With PBEsol, we obtain for the band of the antisymmetric Si-O stretch of O bonded to two Si (one mode per cell) at the reacting site before the step O-H* + O-SiH3* → (O)2SiH2* + H2 (earlier: SiH3(NiPr2) binds at O-H and loses NiPr2 as HNiPr2) on amorphous SiO$_{2}$ with 4.1 OH/nm² (lateral cell size 1.5 nm²) (remark: not checked against measurements; one small patch, and a learned potential made the glass; rough, from few k-points) an infrared intensity (per cell, summed over both in-plane directions) of 280 km/mol.
Calculations on the band of the bend of OH bonded to two Hf (mixed with the antisymmetric Hf-O stretch of O bonded to two Hf; the 4th highest in wavenumber of 5 such; one mode per cell) at the reacting site before the step O-HfCl3* + H2O → O-HfCl2(OH)* + HCl (earlier: HfCl4 binds at O-H and loses Cl as HCl) on amorphous HfO$_{2}$ with 6.7 OH/nm² (lateral cell size 1.2 nm²) with r2SCAN+rVV10 (remark: not checked against measurements; one small patch, and a learned potential made the glass) yield an infrared intensity (per cell, field normal to the surface) of 73 km/mol.
With PBEsol, we obtain for the band of the N-H stretch of NH bonded to Hf and Si (one mode per cell) at the reacting site after the step N-H* + N-HfCl3* → (N)2HfCl2* + HCl (earlier: HfCl4 binds at N-H and loses Cl as HCl) on β-Si$_{3}$N$_{4}$(0001) with 6.0 NH$_{2}$/nm² and 6.0 NH/nm² (lateral cell size 1.5 nm²) (remark: not checked against measurements; another conformer than in r2SCAN+rVV10; the product may have lower forms; rough, from few k-points) an infrared intensity (per cell, summed over both in-plane directions) of 0.8 km/mol.
Calculations on the band of the C-H stretch of CH3 bonded to N (the higher in wavenumber of 2 such; 2 modes per cell) at the reacting site after the step SiMe3(NMe2) → SiMe3* + NMe2* on clean p(2×2)-reconstructed Ge(100) surface with asymmetric dimers (lateral cell size 1.3 nm²) with r2SCAN+rVV10 (remark: not checked against measurements; the product may have lower forms) yield an infrared intensity (per cell, field normal to the surface) of 34 km/mol.
With rev-vdW-DF2, we obtain for the band of the antisymmetric Si-H stretch of SiH2 bonded to Cl and Si (one mode per cell) at the reacting site after the step SiH2Cl2(g) → SiH2Cl* + Cl* (at an adatom and the nearest rest atom (bare Si and bare Si)) on clean silicon (111)-2×2 with adatoms (lateral cell size 1.5 nm²) (remark: not checked against measurements; the product may have lower forms) an infrared intensity (per cell, field normal to the surface) of 0.0 km/mol.
Calculations on the band of the in-plane vibration of H bonded to three Mo (the highest in wavenumber of 3 such; 2 modes per cell) at the reacting site after the step SiH2* → SiH* + H* (earlier: SiH4 dissociates at its bond to H, then the fragment gives H to the face) on Mo(110) with no preadsorbed species (lateral cell size 1.1 nm²) with r2SCAN+rVV10 (remark: not checked against measurements; the product may have lower forms) yield an infrared intensity (per cell, field normal to the surface) of 0.3 km/mol.
Calculations on the band of the symmetric Ru-C stretch of CH2 bonded to C and three Ru (mixed with the skeletal bend at Ru bonded to C and 9 Ru; one mode per cell) at the reacting site before the step Et* → CH2=CH2* + H* (earlier: Et is adsorbed alone) on bare Ru(0001) (1.0 nm² cell) with PBEsol (remark: not checked against measurements) yield an infrared intensity (per cell, field normal to the surface) of 0.1 km/mol.
With rev-vdW-DF2, we obtain for the band of the bend of OH bonded to Ga and In (one mode per cell) at the reacting site before the step O-HfCl3* + H2O → O-HfCl2(OH)* + HCl (earlier: HfCl4 binds at O-H and loses Cl as HCl) on amorphous InGaZnO4 with 6.9 OH per nm² (1.2 nm² cell) (remark: not checked against measurements; one small patch, and a learned potential made the glass; other bonds also changed, which the equation doesn't show) an infrared intensity (per cell, field normal to the surface) of 6.8 km/mol.
With rev-vdW-DF2, we obtain for the band of the rock of SiH3 bonded to Si (2 modes per cell) at the reacting site after the step Si2H6(g) → Si2H5* + H* (at the two atoms of one dimer (bare Si and bare Si)) on clean Si0.5Ge0.5(001)-2×1 (2.5 nm² cell) (remark: not checked against measurements; the product may have lower forms) an infrared intensity (per cell, field normal to the surface) of 7.1 km/mol.
With r2SCAN+rVV10, we obtain for the band of the up-and-down vibration of H bonded to three W (mixed with the in-plane vibration of H bonded to three W; one mode per cell) at the reacting site after the step aniline → NHPh* + H* (aniline dissociates at a bond to H) on bare W(110) (1.1 nm² cell) (remark: not checked against measurements; the product may have lower forms) an infrared intensity (per cell, field normal to the surface) of 0.8 km/mol.
Calculations on the band of the umbrella of CH3 bonded to N (2 modes per cell) at the reacting site before the step O-H* + O-SiMe2(NMe2)* → (O)2SiMe2* + HNMe2 (earlier: SiMe2(NMe2)2 binds at O-H and loses NMe2 as HNMe2) on surface-hydroxylated α-Al$_{2}$O$_{3}$(0001) with bridge-bonded OH at an areal density of 15.3 nm⁻² (lateral cell size 1.4 nm²) with rev-vdW-DF2 (remark: not checked against measurements) yield an infrared intensity (per cell, field normal to the surface) of 0.4 km/mol.